First-principles data

compound & symmetry & functional & result \\
\hline
SrAg2Sn2 & I4/mmm, #139 & r²SCAN & total DOS at the Fermi energy calculated with SOC 0.32 per eV per atom \\
LiAgAt2 & P3m1, #156 & r2SCAN+rVV10 & m*_DOS (electrons) 0.17 mₑ; effective density of states at the conduction band edge at room temperature 1.8e+18 per cm³; gap to the next-higher conduction band 2.05 eV; hole mass 1.0 mₑ; density of states effective mass of holes 2.0 mₑ; NV (300 K) 7.2e+19 per cm³ \\
Ba6BiSb2P & P21/c, #14 & r2SCAN+rVV10 & mean net atomic charge of Ba from Bader analysis 1.27 e; mean net atomic charge of Bi from Bader analysis -1.83 e; mean net atomic charge of Sb from Bader analysis -1.92 e; mean net atomic charge of P from Bader analysis -1.94 e \\
C12H30O24Sm2 & P-1, #2 & r2SCAN+rVV10 & C11 44.6 GPa; C12 18.4 GPa; C13 17.8 GPa; C22 31.4 GPa; C23 16.5 GPa; C33 34.2 GPa \\